DFT results

r2SCAN+rVV10 and r2SCAN run on trigonal Se (space group P3_121, trigonal) finished: frequency ω of the strongest infrared-active mode = 144 1/cm, IR intensity of the most intense mode = 21.5 km/mol, combined IR intensity of all vibrational modes = 30.6 km/mol, highest polar LO phonon frequency = 222 1/cm